| Crystal | Symmetry | Case | Theory | Adsorption energy of CH3 by RPBE [eV] |
|---|---|---|---|---|
| CuCo2PtTe6 | P-31m | (0001) surface plane | RPBE | 0.82 |